First-principles data

We ran r2SCAN ΔSCF on r2SCAN+rVV10 geometries on a C atom (in a molecule with no bond to the surface; bonded to H, 2 C and Ru; one of 8 alike) of intact adsorbed Ru(EtCp)2 on hydroxylated monoclinic HfO<sub>2</sub> (-111) facet with 2.3 terminal OH and 2.3 μ-OH groups per nm² (surface coverage 0.76 nm⁻²) (remark: not checked against measurements) and found that its core-level C 1s binding-energy shift (relative to C bonded to H, 2 C and Ru in gaseous Ru(EtCp)2, a mean over 8 such atoms) is -0.28 eV, its initial-state part of the C 1s shift (relative to C bonded to H, 2 C and Ru in gaseous Ru(EtCp)2, a mean over 8 such atoms) is 0.53 eV and its final-state (screening) part of the C 1s shift (relative to C bonded to H, 2 C and Ru in gaseous Ru(EtCp)2, a mean over 8 such atoms) is -0.81 eV.
When sodium at an interstitial site next to a germanium substitutional on silicon in quartz (SiO<sub>2</sub>) [P3<sub>2</sub>21] (total magnetization (μB): 0 for q = +1, 1 for q = 0, metastable minimum for q = +1) is calculated with DD-r2SCAN (remark: one charge is never the lowest (negative U)), the (+/0) CTL above the VBM is 7.58 eV and the (+/0) CTL below the CBM is 3.00 eV.